| formula | space group | case | functional | remark | result |
|---|---|---|---|---|---|
| Ba₄ZnSn₁₁O₁₆ | Pm, No. 6 | (2 0 -1)-oriented surface | r2SCAN | - | surface energy γ 0.42 J/m² |
| Ag16MgZn7Si8Se32 | I-4 | (101) surface | r2SCAN | - | surface energy γ 0.32 J/m² |
| Li2ZnGeO4 | Pc | - | r2SCAN+rVV10 | - | cell volume per atom 10.7 Å³/atom |
| CdSnF6 | R-3 | (01-12) surface | r2SCAN+rVV10 | - | E_vac − E_VBM 10.13 eV |
| triclinic NiV₂O₆ | - | - | r2SCAN+U | - | OH adsorption free energy 2.58 eV; OER overpotential 1.35 V; Gibbs free energy change for converting adsorbed OH to adsorbed O 2.36 eV |
| rhombohedral Sb | - | (0001)-oriented surface | r2SCAN | - | surface energy γ 0.15 J/m² |
| Cu2HgGeTe2S2 | C2 | - | the study of doping limits (r2SCAN, against HSE06's band edges) | - | n-type doping limit below the CBM 0.263 eV; lowest Fermi level attainable by p-type doping, referenced to the VBM -0.09 eV |
| Hf7MoO16 | P1 | - | r2SCAN | the magnetic order is undecided | magnetization M 0.08 Bohr magnetons per atom |